According to WC, substitutional Ge on the Ga site (site 4 of 5) in ordered GaP₀.₅Sb₀.₅ in P4̄m2 (doped with 12.5% germanium) has a theoretical energy gap between occupied and unoccupied states of 0.000 eV.